Calculated properties

La<sub>3</sub>Mg<sub>2</sub>Ga<sub>4</sub> in C2/m; DFT (r2SCAN); mean atoms-in-molecules (AIM) basin volume for La 25.8 Å3; mean atoms-in-molecules (AIM) basin volume for Mg 8.6 Å3; mean atoms-in-molecules (AIM) basin volume for Ga 33.2 Å3
Sc<sub>6</sub>MgCo<sub>2</sub> in Immm; DFT (r2SCAN); mean atoms-in-molecules (AIM) basin volume for Sc 16.2 Å3; mean atoms-in-molecules (AIM) basin volume for Mg 28.5 Å3; mean atoms-in-molecules (AIM) basin volume for Co 29.4 Å3
InZrF<sub>5</sub> in P2<sub>1</sub>/c; DFT (r2SCAN); mean atoms-in-molecules (AIM) basin volume for In 29.0 Å3; mean atoms-in-molecules (AIM) basin volume for Zr 9.3 Å3; mean atoms-in-molecules (AIM) basin volume for F 13.6 Å3
Sr<sub>2</sub>LaRh<sub>4</sub>Sn<sub>3</sub> in P-4m2; DFT (r2SCAN); mean atoms-in-molecules (AIM) basin volume for Sr 19.6 Å3; mean atoms-in-molecules (AIM) basin volume for La 22.0 Å3; mean atoms-in-molecules (AIM) basin volume for Rh 25.2 Å3; mean atoms-in-molecules (AIM) basin volume for Sn 24.4 Å3
NbMoFe<sub>4</sub> in F-43m; DFT (r2SCAN); mean atoms-in-molecules (AIM) basin volume for Nb 14.2 Å3; mean atoms-in-molecules (AIM) basin volume for Mo 16.6 Å3; mean atoms-in-molecules (AIM) basin volume for Fe 12.3 Å3
Ca<sub>2</sub>HfRh<sub>4</sub>As<sub>3</sub> in P-4m2; DFT (r2SCAN); mean atoms-in-molecules (AIM) basin volume for Ca 13.2 Å3; mean atoms-in-molecules (AIM) basin volume for Hf 14.8 Å3; mean atoms-in-molecules (AIM) basin volume for Rh 20.6 Å3; mean atoms-in-molecules (AIM) basin volume for As 19.7 Å3
Y<sub>3</sub>Pd<sub>12</sub>In in P4/mmm; DFT (r2SCAN); mean atoms-in-molecules (AIM) basin volume for Y 13.2 Å3; mean atoms-in-molecules (AIM) basin volume for Pd 18.0 Å3; mean atoms-in-molecules (AIM) basin volume for In 14.8 Å3
BaLa4Se6 in Cmcm; r²SCAN+rVV10; mean atoms-in-molecules (AIM) basin volume for Ba 27.6 Å3; mean atoms-in-molecules (AIM) basin volume for La 23.0 Å3; mean atoms-in-molecules (AIM) basin volume for Se 36.3 Å3
BaCaAuSi3 in Fmmm; DFT (r2SCAN); mean atoms-in-molecules (AIM) basin volume for Ba 25.6 Å3; mean atoms-in-molecules (AIM) basin volume for Ca 15.4 Å3; mean atoms-in-molecules (AIM) basin volume for Au 29.7 Å3; mean atoms-in-molecules (AIM) basin volume for Si 24.4 Å3
Ni<sub>4</sub>Cu<sub>4</sub>Zn in I4/mmm; DFT (r2SCAN); mean atoms-in-molecules (AIM) basin volume for Ni 11.1 Å3; mean atoms-in-molecules (AIM) basin volume for Cu 11.1 Å3; mean atoms-in-molecules (AIM) basin volume for Zn 11.0 Å3
Sr<sub>2</sub>Pd<sub>4</sub>Ge<sub>3</sub>Si in P-4m2; DFT (r2SCAN); mean atoms-in-molecules (AIM) basin volume for Sr 17.9 Å3; mean atoms-in-molecules (AIM) basin volume for Pd 21.3 Å3; mean atoms-in-molecules (AIM) basin volume for Ge 18.8 Å3; mean atoms-in-molecules (AIM) basin volume for Si 17.1 Å3
CsLiMo3O10 in Pnma; DFT (r2SCAN); mean atoms-in-molecules (AIM) basin volume for Cs 35.2 Å3; mean atoms-in-molecules (AIM) basin volume for Li 3.3 Å3; mean atoms-in-molecules (AIM) basin volume for Mo 9.2 Å3; mean atoms-in-molecules (AIM) basin volume for O 15.8 Å3
MgMn<sub>2</sub>(PO<sub>4</sub>)<sub>2</sub> in C2/c; r²SCAN+U; mean atoms-in-molecules (AIM) basin volume for Mg 5.2 Å3; mean atoms-in-molecules (AIM) basin volume for Mn 10.8 Å3; mean atoms-in-molecules (AIM) basin volume for P 2.8 Å3; mean atoms-in-molecules (AIM) basin volume for O 14.8 Å3
Hf<sub>2</sub>ZrB<sub>6</sub> in P6/mmm; DFT (r2SCAN); mean atoms-in-molecules (AIM) basin volume for Hf 11.5 Å3; mean atoms-in-molecules (AIM) basin volume for Zr 11.9 Å3; mean atoms-in-molecules (AIM) basin volume for B 9.2 Å3
RbNpWO<sub>6</sub> in Imma; r²SCAN+U; mean atoms-in-molecules (AIM) basin volume for Rb 31.5 Å3; mean atoms-in-molecules (AIM) basin volume for Np 15.2 Å3; mean atoms-in-molecules (AIM) basin volume for W 8.5 Å3; mean atoms-in-molecules (AIM) basin volume for O 16.4 Å3
Ba<sub>3</sub>Pd<sub>2</sub>Au<sub>4</sub> in C2/m; DFT (r2SCAN); mean atoms-in-molecules (AIM) basin volume for Ba 26.3 Å3; mean atoms-in-molecules (AIM) basin volume for Pd 26.2 Å3; mean atoms-in-molecules (AIM) basin volume for Au 29.3 Å3